Calculated properties

(11-20) Sn2MgAs2 surface (R-3m, no. 166), 8.1 Å thick film; hybrid DFT (HSE06); calculated band gap: 0.3 eV
beta-TaNO (P2_1/c, no. 14); HSEsol; calculated band gap: 3.0 eV [experiment: band gap 2.5 eV]
MoVTi4 (Amm2, no. 38); DFT (r2SCAN); calculated band gap: 0.0 eV
CrV2Ti2 (Fmmm, no. 69); DFT (PBEsol); calculated band gap: 0.0 eV
(11-20) BiKSeTe surface (R3m, no. 160), 8.7 Å thick film; hybrid DFT (HSE06); calculated band gap: 2.2 eV
MoTaTe4 (Pmn2_1, no. 31); HSE06+D3(BJ); calculated band gap: 0.0 eV
(11-20) ordered Mg0.25Zn0.75Rh surface (R-3m, no. 166), 10.6 Å thick film; hybrid DFT (HSE06); calculated band gap: 0.0 eV
Nb5Pd4As4 (I4/m); vdW-DF2; calculated band gap: 0.0 eV